Computed values

- overall reaction WOF4(g) + CH3OH(g) = W(s) + CO2(g) + 4HF(g): optB88-vdW//rev-vdW-DF2 (remark: this method missed its lab check, putting depositions too far uphill) electronic energy change of the reaction, ΔE 3.23 eV, Gibbs free energy of reaction at 200 °C and 1 bar partial pressure of each gas 1.27 eV, Gibbs free energy of reaction at 300 °C and 1 bar partial pressure of each gas 0.89 eV, Gibbs free energy of reaction at 400 °C and 1 bar partial pressure of each gas 0.50 eV